KCuU2V2O12 (space group Pc); DFT-r2SCAN; G 20 GPa; modulus of elasticity in tension 52 GPa
CdV2O4(OH)2 (space group Pnma); r2SCAN+U; G 42 GPa; modulus of elasticity in tension 108 GPa
Ag11ScRuO4(PO4)3 (space group P1); DFT-r2SCAN; G 11 GPa; modulus of elasticity in tension 32 GPa
V2W3O14 (space group R-3m); r2SCAN+rVV10; G 48 GPa; modulus of elasticity in tension 114 GPa
TcCu49Ge6 (space group Pmm2); DFT-r2SCAN; G 49 GPa; modulus of elasticity in tension 134 GPa
Ba8SnO6 (space group I4/mmm); DFT-r2SCAN; G 25 GPa; modulus of elasticity in tension 64 GPa
Sc2TiTa2S (space group P4/nmm); DFT-PBEsol; G 56 GPa; modulus of elasticity in tension 142 GPa
Ta4Nb12C15 (space group P3m1); DFT-r2SCAN; G 185 GPa; modulus of elasticity in tension 460 GPa
Ni3Al2Te2 (space group R-3m); DFT-PBEsol; G 31 GPa; modulus of elasticity in tension 78 GPa
CsHg2 (space group Imma); r2SCAN+rVV10; G 6 GPa; modulus of elasticity in tension 16 GPa
KTl3MnV2TeO12 (space group P1); DFT-r2SCAN; G 14 GPa; modulus of elasticity in tension 38 GPa
Li6Sr2HgO6 (space group R-3); DFT-PBEsol; G 46 GPa; modulus of elasticity in tension 115 GPa